Simulation summary

r²SCAN run on Sr2InPO6 in P4/mmm finished: theoretical band gap = 0.73 eV
rSCAN run on Sn3SiO8 in Cmmm, Pmmm order with 50% unlike pairs finished: theoretical band gap = 1.64 eV